Computed values

| Compound | Space group | System | Functional | Result |
|---|---|---|---|---|
| Sr₃ReO₆ | I4/m | - | r2SCAN meta-GGA | density of states within about 0.4 eV of the Fermi level 0.276 states/eV per atom; spin polarisation near the Fermi level 91.91 %; largest spin moment on one atom 0.549 μB |
| LaRhIn₂ | Cmcm | Ru_Rh center, 1 of 8 replaced | HSEsol | density of states within about 0.4 eV of the Fermi level 0.341 states/eV per atom |
| Sc₃SiC | Pm3̄m | neutral Si_C center, 35-atom supercell | r2SCAN meta-GGA | density of states within about 0.4 eV of the Fermi level 0.418 states/eV per atom |
| AuAgCuIn | P3m1 | neutral Cu-on-Ag antisite, 36-atom cell | r2SCAN meta-GGA | density of states within about 0.4 eV of the Fermi level 0.270 states/eV per atom |
| Ca₅SbP₂ | I4/mcm | - | vdW-DF3-opt2 | density of states within about 0.4 eV of the Fermi level 0.287 states/eV per atom |
| cubic perovskite BaFeO₃ | - | - | WC | density of states within about 0.4 eV of the Fermi level 0.238 states/eV per atom; largest spin moment on one atom 3.084 μB |
| Ti₂W₂N₃ | I4/mmm | neutral V_W center, 35-atom supercell | DFT (PBEsol) | density of states within about 0.4 eV of the Fermi level 0.398 states/eV per atom |
| Ta₂Re₃W₂ | Cm | - | DFT (PBEsol) | density of states within about 0.4 eV of the Fermi level 0.603 states/eV per atom; energy of mixing from Ta2W5 and Ta2Re5 in the C2/m structure -44.67 meV/atom |